Calculated properties

HSE03 run on trigonal MgY2S3 [P-3m1] finished: average DOS within approximately ±0.2 eV of the Fermi level = 0.240 states/eV per atom, VRH shear modulus G = 46.86 GPa, aggregate Young's modulus Y (VRH) = 119.3 GPa, elastic stiffness c11 = 141.1 GPa, elastic stiffness c12 = 49.99 GPa, elastic stiffness c13 = 67.40 GPa
HSEsol run on trigonal ZrNbC2 [P-3m1] finished: average DOS within approximately ±0.4 eV of the Fermi level = 0.209 states/eV per atom, VRH shear modulus G = 221.8 GPa, aggregate Young's modulus Y (VRH) = 531.3 GPa, elastic stiffness c11 = 579.9 GPa, elastic stiffness c12 = 133.2 GPa, elastic stiffness c13 = 164.4 GPa; vs measured: Zr0.5Nb0.5C (alloy, Fm-3m): Young's modulus 451 GPa (before irradiation)
DFT-PBEsol run on cubic ZnFe3S4 [P-43m] (remark: not the ground state; doubtful) finished: Poisson's ratio (Voigt–Reuss–Hill average) = 0.368, vL (polycrystal) = 4.772 km s⁻¹, polycrystalline shear wave velocity = 2.180 km s⁻¹, elastic Debye temperature θD = 297.8 K
HSE06+BSE run on tetragonal Na2AlH5 [P4/mmm] finished: lowest direct exciton binding energy = 0.721 eV
optB88-vdW run on rosiaite-type NiSb2O6 [P-31m], at 6 GPa finished: magnetization M = 0.22 Bohr magnetons per atom
v2-sregTM run on tetragonal HfTa4W5 [P4/mmm] finished: reflectance (589 nm) = 48.77 %, real part of the complex refractive index at 589 nm = 2.779, k at 589 nm = 2.724, real part of the complex refractive index at 193 nm = 1.315, k at 193 nm = 3.277
DFT-r2SCAN run on monoclinic RbLiH2Br2Cl2 [C2] finished: volume = 25.5 Å^3/atom
SOGGA run on tetragonal BaAu2P2 [I4/mmm] finished: average DOS within approximately ±0.2 eV of the Fermi level = 0.236 states/eV per atom
DFT-PBEsol run on trigonal Pb3Au2Zn2P4 [P-3m1], +3.6% shear strain between [11-20] and [0001] finished: calculated band gap = 0.00 eV
SevenNet-0 (machine-learned potential) run on monoclinic LuV2O6 [C2/m] (remark: doubtful: it relaxed to a cell whose proportions differ from the given one's by over 8%) finished: volume = 15.1 Å^3/atom
LDA+SOC run on hexagonal Ta3RhFe2Al3 [P-62m] (remark: doubtful: the average over energy may be far from the value at the Fermi level itself, and can even change the other way) finished: average DOS within approximately ±0.2 eV of the Fermi level = 0.678 states/eV per atom
revTPSS run on BaTaO3 [Pm-3m] finished: average DOS within approximately ±0.2 eV of the Fermi level = 0.234 states/eV per atom